When Cr4Al [I4/m] is calculated with DFT-r2SCAN, the mass density is 5.91 g cm⁻³, the E_hull (compound itself excluded from the hull) is -21 meV atom⁻¹ and the cohesive energy of the solid is 3.62 eV per atom. We ran RPBE on In5S7(001) surface [C2/m, monoclinic] (remark: relaxed again to a volume 11% larger than its try's) and found that its Ead of H using RPBE is 0.09 eV, its OH adsorption energy (RPBE) is 0.08 eV and its H adsorption energy minus OH adsorption energy (RPBE) is 0.01 eV. When CaNb2O4 [Pbcm] is calculated with DFT-r2SCAN, the IR intensity of the strongest mode is 613 km/mol per formula unit, the summed intensity of all IR-active modes per unit volume is 36.94 km/mol per Å³, the fraction of the total IR intensity in the strongest line is 19 % and the maximum zone-center phonon frequency without the nonanalytic correction is 708 cm^-1. When a neutral O vacancy in BiMg2O4 [Fd-3m] (O-rich) is calculated with DFT-r2SCAN, the energy of formation is 1.44 eV.